Calculated properties

(2×1)-reconstructed Si0.5Ge0.5(100) surface with one H bonded to each dimer atom and 3.3 HCl per nm² added afterward, recoil ejection of GeH2 from the surface, outward momentum normal to the surface imparted to the entire GeH2 moiety, attached via 2 Ge–Ge bonds with its Ge lying 3.37 Å beneath the topmost atom, 1.22 nm² simulation cell, 0 K by RPBE on r²SCAN geometries (remark: not checked against measurements) → frozen-atom removal energy (to take neutral GeH2 far away with every atom frozen) 3.33 eV
low-density non-crystalline InGaZnO4 (mass density 5.24 g/cm³), Ga atom (bonded to 5 O; 3.73 Å from the defect) at interstitial H (charge +1; as a hydroxyl; nearest metals Ga at 2.4 Å, Ga at 2.5 Å, Ga at 2.5 Å, Ga at 2.6 Å and Zn at 2.8 Å) by HSE06 on r²SCAN geometries (remark: such values missed their lab check; a learned potential made the glass) → quadrupole coupling C_Q of ⁷¹Ga -21.8 MHz
OH-terminated amorphous SiO2 (4.1 OH nm⁻²), reaction O-[C6H15Si]* + MoCl5 → O-MoCl4* + [C6H15Si]Cl at a full inhibitor layer of (tert-butyl)(dimethylamino)dimethylsilane (bound by SiMe2(tBu)(NMe2) + H* → SiC6H15* + C2H7N; 2.1 per nm²), 1.45 nm² periodic slab, gas held at 10 Pa by transition-state theory on r²SCAN+rVV10 (remark: not checked against measurements; a higher saddle may lie on the way; one patch of a glass that a learned potential made; the slab has a lower form; with estimated vibrations) → log10 of the net rate per site in s⁻¹, ignoring competing reactions (250 °C) -25.3, log10 of the net rate per site in s⁻¹, ignoring competing reactions (400 °C) -20.0, log10 of the net rate per site in s⁻¹, ignoring competing reactions (550 °C) -16.6
surface-bound CH2NC on (001)-oriented, Mo/N-terminated beta-phase Mo2N by optB88-vdW//rev-vdW-DF2 (remark: the same calculation in rev-vdW-DF2 missed its lab check; the program warned about an electronic state) → formation energy (against CH4(g), NH3(g) and H2(g)) 1.87 eV
an isolated pair of neutral Cu and Pd atoms, lowest electronic state found, relative to the separate atoms by scalar-relativistic PBE0 (remark: not checked against measurements) → interaction energy (2.2 Å apart) -1.283 eV
amorphous WO3 with 4.1 OH/nm² (model of the native oxide on W), MoF6 adsorbed, 1.46 nm² periodic slab, gas held at 10 Pa by transition-state theory on HSE06-D3(BJ)//r²SCAN+rVV10 (remark: not checked against measurements; one patch of a glass that a learned potential made) → log10 of the equilibrium fractional coverage by the intact molecule, ignoring reactions (250 °C) -7.9
interstitial C at the coincidence interface of RuAl(110) with Ta-terminated WC-type TaN(0001), one solute atom per 1.51 nm², matched at 6:10 surface cells, rotated by 24.7°, TaN strained by 1.6% and -0.5% by r2SCAN meta-GGA (remark: this method missed its lab check; an idealized interface, with no sites tried inside the TaN; a lower, rearranged form isn't counted; the host has moments that may be an artifact; the conductor would break within itself first) → Rice-Wang change in the work of separation per solute atom (negative if embrittling) (solute on the TaN fracture surface) -0.49 eV, change in the work of separation per area (solute on the TaN fracture surface) -0.05 J/m²
Co-site Cl at the commensurate B20 CoSi(001)/TiN(111) heterointerface, N-terminated on the TiN side, area per solute 1.15 nm², supercell with 6:15 surface cells, rotation angle 0°, in-plane strains in TiN of 1.5% and -2.4% by DFT (PBEsol) (remark: the same calculation in r2SCAN missed its lab check; an idealized interface, with no sites tried inside the TiN; the interface was relaxed in a higher electronic state) → Rice-Wang change in the work of separation per solute atom (negative if embrittling) (solute on the CoSi fracture surface) -3.22 eV
H at an interstitial site in amorphous In-Ga-Zn oxide (In:Ga:Zn = 3:1:1 at. ratio), q = -1, O–H group with O–In = 2.25, 2.37 Å and H···O = 2.77 Å to the next O by r2SCAN meta-GGA (remark: a learned potential made the glass; this method's wavenumbers just missed their lab check) → harmonic O-H stretch wavenumber 3701 cm-1, O-H bond length 0.968 Å, Bader charge of H 0.54 e
5-layer stack of MoS2 in AbA BcB CaC BcB CaC stacking, stacking notation starts at the bottom, capitals mark anions by DFT-LDA (remark: not checked against measurements) → lattice constant (fixed at the lone layer's) 3.120 Å, electrostatic potential step (vacuum above minus below) -168.2 mV, out-of-plane 2D polarization (positive upward) -1.489 pC/m
V_O+H complex in a-GaZnO with Ga:Zn = 5:1, two H–Ga bonds (1.55 Å, 2.13 Å), first O neighbour of H at 2.48 Å, defect in the +1 charge state by r2SCAN meta-GGA (remark: a learned potential made the glass; this method's wavenumbers just missed their lab check) → highest harmonic wavenumber of H 1949 cm-1, Bader charge of H -0.39 e
gaseous InMe(NCO), name: (isocyanato)(methyl)indium by binary-encounter-Bethe (BEB) theory on Hartree-Fock orbitals with an ωB97M-V threshold (remark: not checked against measurements) → electron-impact ionization rate coefficient (Maxwellian electrons, kT = 2 eV) 3.8e-16 m³/s, electron-impact ionization rate coefficient (Maxwellian electrons, kT = 3 eV) 2.5e-15 m³/s, electron-impact ionization rate coefficient (Maxwellian electrons, kT = 5 eV) 1.4e-14 m³/s, electron-impact ionization rate coefficient (Maxwellian electrons, kT = 10 eV) 7.2e-14 m³/s